First-principles data

## He + S system (two neutral atoms in free space), lowest-energy electronic solution found, head-on encounter, energy as E_CM
scalar-relativistic PBE0 results
remark: not checked against measurements
r_min(E = 1 eV): 1.813 Å
r_min(E = 3 eV): 1.205 Å
r_min(E = 10 eV): 0.929 Å
r_min(E = 30 eV): 0.730 Å
r_min(E = 100 eV): 0.523 Å
r_min(E = 300 eV): 0.3393 Å

## α-cristobalite SiO2(101) with 4.9 single silanols per nm², etch step (*O)2SiF2 + HF(g) + H2O(g) → (*O)SiF3 + *OH + H2O(g) (HF breaking the Si-O back bond, with H2O as the proton's relay; once the site has reacted with 1 HF), 1.63 nm² cell
r2SCAN+rVV10 results
bond distance of the new Si–F bond in the final state: 1.56 Å
bond distance of the new O–H bond in the final state: 0.96 Å

## anatase-type TiO₂ containing 1 oxygen vacancy and 2 Ti-site Lu for every 12 formula units, lowest-energy configuration found, zero stress, space group P1
DFT-PBEsol results
remark: not checked against measurements
frequency of the lowest optical mode at Γ in the 35-atom cell without LO-TO splitting: 67 cm-1
Gamma-point frequency of the top optical branch (35-atom cell, nonanalytic term omitted): 866 cm-1

## CH₂CO* → CHCO* + H* on Mo(110)
RPBE//rev-vdW-DF2 results
barrier height from the adsorbed reactant to the transition state: 0.52 eV
transition-state energy referenced to the vapour-phase reactant: -1.33 eV

## amorphous phase of In-Ga-Zn-O with 1:1:4 cation stoichiometry, Zn atom (bonded to 5 O; to 4 O without the defect; 3.88 Å from the defect) at interstitial H (charge -1; as H on metal; nearest metals Zn at 1.6 Å, Zn at 1.9 Å, Zn at 2.6 Å, Zn at 2.8 Å and Zn at 2.9 Å)
DFT (r2SCAN) results
remark: not checked against measurements; a learned potential made the glass; usually not the lowest form at this charge; includes a lasting rearrangement of the glass; without the cell's charged background, about 0.2 eV higher per unit of positive charge; with the core hole its sign may differ
ΔE_B(Zn 1s, initial state) with respect to the pristine-film Zn average: -0.37 eV
initial-state Zn 1s core-level shift (CLS) from the same atom's binding energy in the pristine structure: -0.16 eV

## GeCl4 adsorbed on β-Si3N4(0001) with 6.0 NH2 and 6.0 NH per nm², coverage 0.67 per nm², intact
r2SCAN+rVV10 results
remark: a bond of the surface opens
shortest bond from adsorbate Ge to surface N: 1.85 Å
shortest N-H···Cl hydrogen bond length, from surface H to acceptor Cl: 2.38 Å
largest Δr(Ge–Cl) upon adsorption: 0.259 Å

## ferromagnetic Co(0001) slab with one Ge-for-Co substitution 4.0 Å below the surface
r2SCAN+rVV10 on rescaled rev-vdW-DF2 geometries results
remark: the same calculation in rev-vdW-DF2 missed its lab check on pure metals
E_sub (Ge from Ge(s), Co to FM Co(s)): -0.14 eV

## amorphous HfO₂ (6.7 OH/nm²) after the reaction Ru(dmbd)(CO)₃ → Ru(dmbd)(CO)₂* + CO, reaction Ru(dmbd)(CO)2* + H2 → RuH(CO)2(dmbd·H)* (and then RuC8H12O2 leaves to the gas), A = 1.19 nm², P = 10 Pa
transition-state theory on ωB97M-V//r2SCAN+rVV10 results
remark: not checked against measurements; an upper limit; one patch of a glass that a learned potential made; the precursor's own reaction is doubtful; the saddle may be that of another motion
log10 of the site-normalized net reaction rate in s⁻¹ at 150 °C, with competing channels neglected: -6.4
log10 of the site-normalized net reaction rate in s⁻¹ at 250 °C, with competing channels neglected: -4.1
log10 of the site-normalized net reaction rate in s⁻¹ at 350 °C, with competing channels neglected: -2.5
log10 of the site-normalized net reaction rate in s⁻¹ at 450 °C, with competing channels neglected: -1.4

## [Co(C₆H₅O₇)(H₂O)₃]− in water, octahedral, quartet, ligand bound by 1 alcohol OH and 2 carboxyl O, protonated at coordinated alcohol O; ligand, in any protonation state: citrate
B3LYP-D4/C-PCM with no outer waters results
shortest distance from Co to a coordinated carboxyl O atom: 2.057 Å
longest Co–O(carboxyl) bond length: 2.064 Å
bond length from Co to the ligand's alcohol OH: 2.113 Å
minimum Co–O(H2O) bond distance: 2.136 Å
greatest cobalt–oxygen bond length to an aqua ligand: 2.157 Å

## amorphous phase of In-Ga-Zn-O with 1:1:2 cation stoichiometry, O atom (bonded to 2 Ga and 2 Zn; to 2 Ga and 1 Zn without the defect; 3.51 Å from the defect) at an O vacancy (charge +2; the missing O was bonded to 1 In and 2 Ga; nearest metals In at 2.2 Å, Ga at 3.0 Å, Ga at 3.0 Å, Zn at 3.1 Å and Ga at 3.4 Å)
DFT (r2SCAN) results
remark: such values missed their lab check; a learned potential made the glass
¹⁷O C_Q: -4.53 MHz
quadrupole asymmetry parameter η: 0.60

## gaseous NiCl, name: nickel monochloride
ωB97M-V//ωB97X-D3(BJ) results
remark: not checked against measurements; the double hybrid and the other functionals disagree; a ground state's spin is unsure; not a one-electron transition, so may not be a spectrum's first strong band
VDE of the anion: 1.54 eV

## hydroxylated MgO(111), with 13.1 bridging OH per nm², band of the O-H stretch of OH bonded to three Mg (6 modes per cell) at the reacting site before the step O-H* + MoO2Cl2 → O-MoO2Cl* + HCl, 0.9 nm² cell
DFT-PBEsol results
remark: not checked against measurements; rough, from few k-points
in-plane IR intensity per cell (x + y): 0.0 km/mol

## gaseous HO2, name: hydroperoxyl radical
ωB97M-V//ωB97X-D3(BJ) results
oxygen 2p content of the orbital vacated by vertical electron removal: 95 %
rms radius of the hole orbital for vertical ionization: 1.0 Å

## anatase (TiO₂), Hᵢ–V_O complex, charge +1, atom: Ti with 5 O at 1.84 to 1.98 Å and 1 H at 2.03 Å, 2.0 Å from the defect
PBEsol ΔSCF on r2SCAN geometries results
remark: such values missed their lab check, which had only other elements; the H fills the vacancy
Ti 2p core-level shift relative to the perfect crystal: -0.17 eV

## InN (space group P63mc), Zn on In's site at the I1 stacking fault on (0001), charge -1
HSE06 on r2SCAN geometries results
remark: not checked against measurements
dopant segregation energy at the site closest to the fault plane, taken from the side of the polar fault with the lower dopant energy, negative values meaning segregation is favored: 0.091 eV
dopant segregation energy at the most favorable site near the fault, taken from the side of the polar fault with the lower dopant energy, negative values meaning segregation is favored: -0.004 eV

## clean (100)-oriented tungsten surface, one impact of a neutral 15 eV He atom, incident along the normal, on a line that passes 0.42 Å from W at the top and 1.76 Å from W 1.5 Å below the top, slab at 0 K, at the moment of the greatest force on the projectile
r2SCAN+rVV10 on r2SCAN geometries results
remark: not checked against measurements; one trajectory, not a mean
potential energy referenced to the undisturbed surface and a distant projectile: 13.12 eV

## AlMe3 adsorbed on 4H-SiC(0001), with one H on each top Si atom, coverage 1.02 per nm², intact
rev-vdW-DF2//r2SCAN+rVV10 results
remark: not checked against measurements; counts from the monomer, though the vapour can be largely dimers
E_ad (negative values indicate attraction to the surface): -0.36 eV

## [WOF₄(OH)]− in water, octahedral coordination, spin singlet
ωB97M-V/SMD//B3LYP-D4 with no outer waters results
minimum tungsten–fluorine Wiberg bond index: 0.45
greatest Wiberg index W(W–F): 0.64
W–O(oxo) WBI: 1.78
W–OH Wiberg bond index: 0.93

## Ru (0001), bare, tetrakis(tert-butoxo)hafnium adsorbed on a full inhibitor layer of bis(dimethylamino)dimethylsilane (bound by SiMe2(NMe2)2 → SiC6H17N2* + ½ H2; 1.9 per nm²), A = 1.57 nm², P = 10 Pa
transition-state theory on r2SCAN+rVV10 results
remark: not checked against measurements; with estimated vibrations
log10 of the equilibrium fractional coverage of the molecular (non-dissociated) precursor state at 250 °C, ignoring its reactions: -8.9

## gas-phase dissociation AlH2(NHMe) → AlH2 + NHMe
CCSD(T)//ωB97X-D3(BJ) results
remark: not checked against measurements
dissociation energy at 0 K: 4.38 eV

## oxygen vacancy near the a-Al₂O₃/β-Ga₂O₃(-201) interface, 1.4 Å into the amorphous Al2O3 from interface 1, total charge +1, reaction: H in the O vacancy → the vacancy + H on a nearby anion
r2SCAN + transition-state theory with a kT/h prefactor results
remark: one path at one site in one model; the products have a lower arrangement; not checked against measurements
log10(k_reverse [s⁻¹]) at 125 °C, incl. ZPE: 4.9
log10(k_reverse [s⁻¹]) at 400 °C, incl. ZPE: 8.4

## Si(111), with one H on each top Si atom, after replacing 7.8 H per nm² by Br, removal of one surface atom as SiBr(g), 1.15 nm² cell
RPBE//r2SCAN+rVV10 results
remark: not checked against measurements; an upper bound
ΔE_rem (minimum over sites found, any ligands supplied by the surface): 4.65 eV

## amorphous In-Ga-Zn oxide (In:Ga:Zn = 5:1:3), O atom (bonded to 3 In and 1 Zn; 3.25 Å from the defect) at an O vacancy holding one H (charge +1; as H on metal; the missing O was bonded to 3 In and 1 Zn; nearest metals In at 1.9 Å, In at 2.5 Å, In at 2.5 Å, Zn at 2.6 Å and In at 3.3 Å)
DFT (r2SCAN) results
remark: not checked against measurements; a learned potential made the glass; includes a lasting rearrangement of the glass; without the cell's charged background, about 0.2 eV higher per unit of positive charge; with the core hole its sign may differ
ΔE_B(O 1s, initial state) with respect to the pristine-film O average: 0.22 eV
initial-state O 1s core-level shift (CLS) from the same atom's binding energy in the pristine structure: -0.04 eV

## Si-terminated PtSi(011) surface with one Si atom at 3.1 Å depth replaced by B, b < a < c setting
r2SCAN+rVV10 on rescaled rev-vdW-DF2 geometries results
remark: the same calculation in rev-vdW-DF2 missed its lab check on pure metals
substitutional impurity formation energy (μ_B set by gaseous BH₃ minus 3/2 H₂, μ_Si by bulk solid Si): 0.33 eV
segregation energy relative to the equivalent site 5.1 Å below the surface (negative if this site is favored): -0.07 eV